Computed values

* Hf3VS2Se6 in Cm, sheet, 1 layer: r2SCAN+D3(BJ) E$_{vac}$ − E$_F$ 5.85 eV